| crystal | symmetry | functional | remark | energy of mixing ΔE_mix (reference states: Sn3ZnO4 and Ge3ZnO4, both in space group Pmm2) [meV atom⁻¹] |
|---|---|---|---|---|
| SnGe2ZnO4 | Pmm2 | rVV10 | doubtful: the cell and its end members may not have kept one structure | 13.84 |